DFT results

compound; case; theory; remark; ΔH_298 with respect to the isolated reactants [kJ mol⁻¹]
product complex of the gas-phase reaction CoCp(CO)2 + SiH(OSiH3)3 → CoH(CO)2 + Si(OSiH3)3(cyclo[CHCHCHCHCH]); "singlet; second reactant: a molecular model of a hydride; surface modeled: silica"; PW6B95-D3(BJ)//ωB97X-D3(BJ); not checked against measurements; 77.0
the reactant complex of the gas-phase ligand exchange ReCl5 + BH3 → ReHCl4 + BH2Cl; triplet; r2SCAN-D4//ωB97X-D3(BJ); "not checked against measurements; strong spin-orbit coupling is left out"; -30.5
intermediate of the gas-phase ligand exchange MoOF4 + Al(N(CH3)2)3 → MoO(N(CH3)2)F3 + Al(N(CH3)2)2F; singlet, with both the old and the new bonds; PW6B95-D3(BJ)//ωB97X-D3(BJ); not checked against measurements; -177.2
reactant complex of the gas-phase protolysis Ru(acac)2(CO)2 + CH3CH(CH3)OH → Ru(CH3CH(CH3)O)(acac)(CO)2 + Hacac; "singlet; Hacac: acetylacetone (enol), acac: acetylacetonate"; PW6B95-D3(BJ)//ωB97X-D3(BJ); not checked against measurements; -31.3
the product complex of the gas-phase ligand exchange IrCl(CO)3 + AlI3 → IrI(CO)3 + AlClI2; singlet; PW6B95-D3(BJ)//ωB97X-D3(BJ); not checked against measurements; -126.4
post-reactive complex for InF3 + GeH4 → InHF2 + GeH3F (ligand exchange, gas phase); singlet; r2SCAN-D4//ωB97X-D3(BJ); not checked against measurements; -112.5
gas-phase ligand-exchange intermediate (reactants ScCl3 + BBr3, products ScBrCl2 + BBr2Cl); singlet, with both the old and the new bonds, off the path; PBE0-D3(BJ)//ωB97X-D3(BJ); not checked against measurements; -76.7
the reactant complex of the gas-phase abstraction Cu(Me-amd) + CH3 → Cu(CH3NC(CH3)NCH2) + CH4; "doublet; Me-amd: N,N'-dimethylacetamidinate"; PW6B95-D3(BJ)//ωB97X-D3(BJ); not checked against measurements; -162.0
an intermediate of the gas-phase ligand exchange ZrCl4 + Al(N(CH3)2)3 → Zr(N(CH3)2)Cl3 + Al(N(CH3)2)2Cl; singlet, with both the old and the new bonds; ωB97M-V//ωB97X-D3(BJ); not checked against measurements; -195.8
gas-phase intermediate on the protolysis route from Ta(NH2)I4 + NH3 to Ta(NH2)2I3 + HI; singlet, whose only reacting bonds are the old H-N and the new Ta-N; ωB97M-V//ωB97X-D3(BJ); not checked against measurements; -3.3
the reactant complex of the gas-phase protolysis Ru(Me-amd)2(CO)2 + HN(CH3)2 → Ru(N(CH3)2)(Me-amd)(CO)2 + HMe-amd; "singlet; HMe-amd: N,N'-dimethylacetamidine, Me-amd: N,N'-dimethylacetamidinate"; r2SCAN-D4//ωB97X-D3(BJ); not checked against measurements; -42.6
the reactant complex of the gas-phase ligand exchange RuCl2(CO)3 + Zn(C2H5)2 → Ru(C2H5)Cl(CO)3 + Zn(C2H5)Cl; singlet; PW6B95-D3(BJ)//ωB97X-D3(BJ); not checked against measurements; -53.3
pre-reaction complex of the gas-phase protolysis Al(OH)2F + H2O → Al(OH)3 + HF; singlet; PBE0-D3(BJ)//ωB97X-D3(BJ); not checked against measurements; -98.6
product complex of the gas-phase ligand exchange TiHCpCl2 + AlH3 → TiH2CpCl + AlH2Cl; singlet; PW6B95-D3(BJ)//ωB97X-D3(BJ); not checked against measurements; -146.1
pre-reaction complex of the gas-phase protolysis RuF5 + HCl → RuClF4 + HF; quartet; PW6B95-D3(BJ)//ωB97X-D3(BJ); not checked against measurements; -69.8
product complex of the gas-phase abstraction Ti(CH3CH(CH3)O)4 + OH → Ti(CH3CH(CH2)O)(CH3CH(CH3)O)3 + H2O; doublet; PBE0-D3(BJ)//ωB97X-D3(BJ); not checked against measurements; -90.8
reactant complex of the gas-phase abstraction MoH2(EtCp)2 + NH2 → MoH(EtCp)2 + NH3; doublet; ωB97M-V//ωB97X-D3(BJ); not checked against measurements; -15.0
the reactant complex of the gas-phase insertion SiCl(CH3)3 + SiHCl → CH3SiHClSiCl(CH3)CH3; singlet; r2SCAN-D4//ωB97X-D3(BJ); not checked against measurements; -39.4
reactant-complex minimum on the gas-phase potential energy surface for the silylation YCl3 + SiHCl3 → Y(SiCl3)Cl2 + HCl; singlet; PBE0-D3(BJ)//ωB97X-D3(BJ); not checked against measurements; -57.7
post-reactive complex for HfF4 + SiCl(CH3)3 → HfClF3 + SiF(CH3)3 (ligand exchange, gas phase); singlet; PW6B95-D3(BJ)//ωB97X-D3(BJ); not checked against measurements; -80.3
reactant complex of the gas-phase ligand exchange SiH(N(CH3)2)3 + Zn(C2H5)2 → SiH(CH2CH3)(N(CH3)2)2 + Zn(N(CH3)2)(C2H5); singlet; r2SCAN-D4//ωB97X-D3(BJ); not checked against measurements; -40.0
product complex of the gas-phase silylation Ir(acac)3 + SiH4 → Ir(SiH3)(acac)2 + Hacac; "singlet; Hacac: acetylacetone (enol), acac: acetylacetonate"; PBE0-D3(BJ)//ωB97X-D3(BJ); not checked against measurements; -32.4
pre-reaction complex of the gas-phase insertion RhH(CO)4 + SiHCl → Rh(SiH2Cl)(CO)4; singlet; PW6B95-D3(BJ)//ωB97X-D3(BJ); not checked against measurements; -40.1
the product complex of the gas-phase abstraction Zn(CH3)2 + NH2 → Zn(CH2)(CH3) + NH3; doublet; PBE0-D3(BJ)//ωB97X-D3(BJ); not checked against measurements; -61.3